Computed values

We ran r2SCAN meta-GGA on KRbTiBrCl5 [Imm2] (remark: doubtful: the cell and its end members may not have kept one structure) and found that its energy of mixing ΔE_mix (reference states: Rb2TiBrCl5 and K2TiBrCl5, both in space group I4mm) is 0.964 meV atom⁻¹.